DFT results

Q: What does PBE give for NaAgGeS3 in P21?
A: The formation energy is -0.54 eV/atom.